First-principles data

1. hexagonal BN, diffusion of interstitial Si, q=+2: HSE06 Em in the (0 0 1) plane 0.54 eV
2. 4H-SiC, diffusion of interstitial Zn, q=+2: RPA+ on r²SCAN's orbitals (remark: this method missed its lab check) Em in the (0 0 1) plane 1.48 eV
3. MgO, In migration by the vacancy mechanism, rock-salt, on Mg's site, paired with a vacancy of Mg, charge -1: HSE06 (remark: this method missed its lab check) 3D migration barrier 2.27 eV
4. zincblende ZnTe, diffusion of interstitial N, q=-1: r2SCAN (remark: The final single points moved r2SCAN's barrier by +0.13 eV, so it depends on the k-points, or on which electronic state a run finds) 3D migration barrier 0.80 eV
5. β-Ga2O3, diffusion of interstitial F, q=-1: r2SCAN [0 1 0] migration barrier 0.54 eV, upper limit of the migration energy within the (0 0 1) plane 1.39 eV, upper bound for the barrier height of long-range 3-D migration 1.59 eV
6. anatase TiO2, diffusion of interstitial Ge, q=+4: CCSD(T) embedded in RPA+ (remark: this method missed its lab check) 3D migration barrier 1.38 eV
7. CePdAl3 (space group I4mm), Al migration by the vacancy mechanism, path: the easiest: r²SCAN on a learned potential's paths diffusion barrier 0.47 eV
8. zincblende GaAs, vacancy-assisted diffusion of substitutional Si on Ga sites, q=-2: r2SCAN 3D migration barrier 2.47 eV, peak energy of the highest guest-atom jump 2.47 eV
9. C, Br migration by the interstitial mechanism, diamond-cubic, charge +1: r2SCAN (remark: not checked against measurements) 3D migration barrier 5.90 eV
10. WC-type TaN, diffusion of interstitial B: r2SCAN Em in the (0 0 1) plane 0.53 eV, upper bound for the barrier height of long-range 3-D migration 2.64 eV
11. zincblende ZnSe, diffusion of interstitial Cr, q=+2, unpaired electrons: 4: RPA+ on HSE06's orbitals (remark: this method missed its lab check) 3D migration barrier 0.75 eV
12. BeTe (space group F-43m), Be migration by the vacancy mechanism, charge: 2, path: the easiest: r²SCAN on a learned potential's paths diffusion barrier 1.67 eV